First-principles data

| formula | symmetry | system | theory | remark | result |
|---|---|---|---|---|---|
| Mg2CdSe2S | Cmc21 | - | r2SCAN | - | reciprocal of the direction-averaged inverse hole effective mass 0.582 m0; ΔE_mix vs. Cmc21 Cd3Se2S and Cmc21 Mg3Se2S 7.238 meV per atom |
| Mg2Be4P3N | Cm | - | PBEsol | - | reciprocal of the direction-averaged inverse hole effective mass 0.402 m0; ΔE_mix vs. P-3m1 MgBe2N2 and P-3m1 MgBe2P2 156.2 meV per atom |
| InGaS2 | R3m | 2D sheet, 2L | PBE+D3(BJ) | - | reciprocal of the direction-averaged inverse hole effective mass 3.599 m0 |
| SrPbHfTiO6 | Pmmm | - | PBEsol | - | reciprocal of the direction-averaged inverse hole effective mass 0.484 m0; Γ-point frequency of the computational cell's topmost phonon branch 815.0 cm⁻¹ |
| ZnInAlO4 | Imma | - | r2SCAN | - | reciprocal of the direction-averaged inverse hole effective mass 1.552 m0 |
| Ga4TeSSe2 | P3m1 | - | r2SCAN+D3(BJ) | - | reciprocal of the direction-averaged inverse hole effective mass 0.278 m0; VRH shear modulus G 19.55 GPa; E_VRH 48.36 GPa; Γ-point frequency of the computational cell's topmost phonon branch 318.5 cm⁻¹; ΔE_mix vs. P-6m2 Ga2TeSe and P-6m2 Ga2SSe 21.26 meV per atom; Poisson's ratio (Voigt–Reuss–Hill average) 0.237 |
| Mg2HfZrTi2O10 | Cm | - | r2SCAN | - | reciprocal of the direction-averaged inverse hole effective mass 3.067 m0; ΔE_mix vs. Amm2 MgZrTiO5 and Amm2 MgHfTiO5 0.059 meV per atom |
| GaS | R-3m | sheet, 3 layers | PBE+D3(BJ) | - | reciprocal of the direction-averaged inverse hole effective mass 4.499 m0 |
| CsRbO2 | Imm2 | - | PBE+D3 | - | reciprocal of the direction-averaged inverse hole effective mass 1.987 m0 |
| ScAl2InN4 | Cm | - | PBE | doubtful | reciprocal of the direction-averaged inverse hole effective mass 0.686 m0; VRH shear modulus G 101.0 GPa; E_VRH 251.0 GPa; Poisson's ratio (Voigt–Reuss–Hill average) 0.243; polycrystalline longitudinal sound velocity 7.469 km/s; polycrystalline transverse sound velocity 4.351 km/s |
| SrCdF4 | R-3m | - | PBEsol | doubtful | reciprocal of the direction-averaged inverse hole effective mass 4.085 m0 |
| MgCd4ZnSe5S | Pm | - | LDA | - | reciprocal of the direction-averaged inverse hole effective mass 0.221 m0; ΔE_mix vs. Pm MgCd4ZnSe6 and Pm MgCd4ZnS6 8.436 meV per atom |